DFT results

At the DFT-r2SCAN level, orthorhombic Ge4 Sc1 Ti1 (No. 38) shows a shear modulus μ of 71 GPa and a Young's modulus of 171 GPa.
According to DFT-PBEsol, LaMgGa (P-62m) has a shear modulus μ of 35 GPa and a Young's modulus of 87 GPa.
At the r2SCAN+rVV10 level, Na4ZnP2 (R-3m) shows a shear modulus μ of 14 GPa and a Young's modulus of 36 GPa.
At the DFT-r2SCAN level, trigonal Al3 N2 Sc9 (No. 164) shows a shear modulus μ of 60 GPa and a Young's modulus of 148 GPa.
According to DFT-r2SCAN, orthorhombic Na1 O6 Se2 Y1 (No. 33) has a shear modulus μ of 23 GPa and a Young's modulus of 59 GPa.
According to r2SCAN+rVV10, KSn4Se8 (R-3m) has a shear modulus μ of 11 GPa and a Young's modulus of 29 GPa.
At the r2SCAN+rVV10 level, rhombohedral Hf7 O16 Sr2 (No. 148) shows a shear modulus μ of 100 GPa and a Young's modulus of 257 GPa.
At the r2SCAN+rVV10 level, orthorhombic Ag1 Se1 Tl1 (No. 62) shows a shear modulus μ of 14 GPa and a Young's modulus of 39 GPa.
According to r2SCAN+rVV10, Li2GeS3 (Cc) has a shear modulus μ of 17 GPa and a Young's modulus of 45 GPa.
At the DFT-PBEsol level, hexagonal Pt1 Sc1 Sn1 (No. 190) shows a shear modulus μ of 62 GPa and a Young's modulus of 161 GPa.
At the DFT-r2SCAN level, rhombohedral Mg1 N4 Ti3 (No. 166) shows a shear modulus μ of 183 GPa and a Young's modulus of 443 GPa.
At the r2SCAN+rVV10 level, tetragonal As1 Ge1 Te2 (No. 123) shows a shear modulus μ of 26 GPa and a Young's modulus of 69 GPa.
According to r2SCAN+rVV10, tetragonal Hg1 Mg3 Se4 (No. 121) has a shear modulus μ of 16 GPa and a Young's modulus of 43 GPa.
At the DFT-r2SCAN level, LiLuTe2 (P3m1) shows a shear modulus μ of 12 GPa and a Young's modulus of 31 GPa.
At the DFT-r2SCAN level, tetragonal C1 Co1 Er1 (No. 131) shows a shear modulus μ of 70 GPa and a Young's modulus of 180 GPa.
At the DFT-r2SCAN level, rhombohedral La3 Pd2 Rh7 (No. 166) shows a shear modulus μ of 47 GPa and a Young's modulus of 128 GPa.
At the DFT-r2SCAN level, CrRh3 (Pm-3m) shows a shear modulus μ of 143 GPa and a Young's modulus of 359 GPa.
According to r2SCAN+U+rVV10, Sr4Ti3O10 (I4/mmm) has a shear modulus μ of 102 GPa and a Young's modulus of 253 GPa.
At the DFT-r2SCAN level, hexagonal C1 Nb2 Si1 (No. 194) shows a shear modulus μ of 118 GPa and a Young's modulus of 299 GPa.
At the DFT-r2SCAN level, ternesite (calcium sulfosilicate) shows a shear modulus μ of 41 GPa and a Young's modulus of 104 GPa.
At the DFT-r2SCAN level, tetragonal Nb1 Pd1 Ti2 (No. 123) shows a shear modulus μ of 53 GPa and a Young's modulus of 141 GPa.
According to DFT-r2SCAN, tetragonal P2 Rh2 Sr1 (No. 139) has a shear modulus μ of 41 GPa and a Young's modulus of 108 GPa.
According to DFT-r2SCAN, Ti8C2N3 (C2/m) has a shear modulus μ of 111 GPa and a Young's modulus of 279 GPa.
At the r2SCAN+rVV10 level, tetragonal As4 Cd1 Si2 Zn1 (No. 82) shows a shear modulus μ of 41 GPa and a Young's modulus of 103 GPa.